interstitial O near the interface of Al2O3 on Ga-terminated GaAs(001), 2.4 Å into the GaAs from interface 2, the lower cation-terminated (001) face of GaAs against Al2O3, bonded to 1 As + 1 Ga at charge 0, bonded to 4 Ga at charge -2 by TASK (remark: one site in one model; its depth differs with its charge; the same calculation in HSE06 missed its lab check) → 0/-2 CTL relative to the GaAs VBM 1.49 eV